Calculated properties

[DFT (PBEsol)] NbTaSrBa3O9 [P3m1, No. 156] (remark: doubtful: the cell and its end members may not have kept one structure): ΔE_mix vs. P-3m1 Ba3SrTa2O9 and P-3m1 Ba3SrNb2O9 = -0.170 meV/atom